Computed values

NbCoRhZn (space group F-43m); r2SCAN; reflectance at 450 nm: 57 %; reflectance at 550 nm: 55 %; reflectance at 633 nm: 53 %; reflectance at 650 nm: 53 %
orthorhombic In₃Au₂Sr₃ (space group Cmcm, orthorhombic); r2SCAN; reflectance at 450 nm: 47 %; reflectance at 550 nm: 54 %; reflectance at 633 nm: 57 %; reflectance at 650 nm: 57 %
orthorhombic Ga₃Ag₅ (space group Immm, orthorhombic); r2SCAN; reflectance at 450 nm: 71 %; reflectance at 550 nm: 71 %; reflectance at 633 nm: 75 %; reflectance at 650 nm: 75 %
Ca3Au2 (space group P4/mbm); r2SCAN; reflectance at 450 nm: 61 %; reflectance at 550 nm: 72 %; reflectance at 633 nm: 72 %; reflectance at 650 nm: 71 %
tetragonal Zn₄Cu₂Y (space group I4/mmm, tetragonal); r2SCAN; reflectance at 450 nm: 53 %; reflectance at 550 nm: 53 %; reflectance at 633 nm: 57 %; reflectance at 650 nm: 58 %
orthorhombic Ga₂In₅Ag (space group Cmcm, orthorhombic); r2SCAN; reflectance at 450 nm: 86 %; reflectance at 550 nm: 87 %; reflectance at 633 nm: 87 %; reflectance at 650 nm: 87 %
monoclinic NiSiSb (space group P2₁/c, monoclinic); r2SCAN; reflectance at 450 nm: 62 %; reflectance at 550 nm: 59 %; reflectance at 633 nm: 60 %; reflectance at 650 nm: 60 %
tetragonal Al₂Nb₂Zr (space group P4/mbm, tetragonal); r2SCAN; reflectance at 450 nm: 49 %; reflectance at 550 nm: 48 %; reflectance at 633 nm: 47 %; reflectance at 650 nm: 47 %
hexagonal Ga₃RuY₃Si₂ (space group P-62m, hexagonal); r2SCAN; reflectance at 450 nm: 54 %; reflectance at 550 nm: 45 %; reflectance at 633 nm: 47 %; reflectance at 650 nm: 47 %
orthorhombic Pt₄B (space group Ccce, orthorhombic); r2SCAN; reflectance at 450 nm: 50 %; reflectance at 550 nm: 60 %; reflectance at 633 nm: 62 %; reflectance at 650 nm: 62 %
Ca2Ni4CuGe3 (space group P-4m2); r2SCAN; reflectance at 450 nm: 53 %; reflectance at 550 nm: 56 %; reflectance at 633 nm: 61 %; reflectance at 650 nm: 62 %
La2Ni3PdSn4 (space group P-4m2); r2SCAN; reflectance at 450 nm: 40 %; reflectance at 550 nm: 45 %; reflectance at 633 nm: 50 %; reflectance at 650 nm: 49 %
hexagonal GaY₄C₂S (space group P-6m2, hexagonal); r2SCAN; reflectance at 450 nm: 26 %; reflectance at 550 nm: 40 %; reflectance at 633 nm: 42 %; reflectance at 650 nm: 42 %
monoclinic Ni₄ZrHf₂P₄ (space group Pm, monoclinic); r2SCAN; reflectance at 450 nm: 47 %; reflectance at 550 nm: 50 %; reflectance at 633 nm: 50 %; reflectance at 650 nm: 51 %
tetragonal CuCaSb₂ (space group P4/nmm, tetragonal); r2SCAN; reflectance at 450 nm: 25 %; reflectance at 550 nm: 46 %; reflectance at 633 nm: 60 %; reflectance at 650 nm: 62 %
tetragonal Au₃Mn (space group I4/mmm, tetragonal); r2SCAN; reflectance at 450 nm: 55 %; reflectance at 550 nm: 59 %; reflectance at 633 nm: 60 %; reflectance at 650 nm: 60 %
orthorhombic Ni₆MoSc (space group Pmm2, orthorhombic); r2SCAN; reflectance at 450 nm: 60 %; reflectance at 550 nm: 61 %; reflectance at 633 nm: 63 %; reflectance at 650 nm: 63 %
tetragonal Pt₁₅ZrMg₄ (space group P4/mmm, tetragonal); r2SCAN; reflectance at 450 nm: 63 %; reflectance at 550 nm: 65 %; reflectance at 633 nm: 59 %; reflectance at 650 nm: 57 %
tetragonal In₅PdZr (space group P4/mmm, tetragonal); r2SCAN; reflectance at 450 nm: 57 %; reflectance at 550 nm: 58 %; reflectance at 633 nm: 57 %; reflectance at 650 nm: 58 %
trigonal Ga₂ZnAu₂Y (space group P-3m1, trigonal); r2SCAN; reflectance at 450 nm: 46 %; reflectance at 550 nm: 53 %; reflectance at 633 nm: 59 %; reflectance at 650 nm: 61 %
orthorhombic Zn₈Ni₃Y₃ (space group Immm, orthorhombic); r2SCAN; reflectance at 450 nm: 55 %; reflectance at 550 nm: 61 %; reflectance at 633 nm: 66 %; reflectance at 650 nm: 66 %
LaMgPd4Al2 (space group R-3m); r2SCAN; reflectance at 450 nm: 48 %; reflectance at 550 nm: 60 %; reflectance at 633 nm: 72 %; reflectance at 650 nm: 73 %
cubic InAgRhY (space group F-43m, cubic); r2SCAN; reflectance at 450 nm: 45 %; reflectance at 550 nm: 46 %; reflectance at 633 nm: 53 %; reflectance at 650 nm: 53 %
tetragonal ZnAgYCa (space group P4mm, tetragonal); r2SCAN; reflectance at 450 nm: 39 %; reflectance at 550 nm: 47 %; reflectance at 633 nm: 55 %; reflectance at 650 nm: 60 %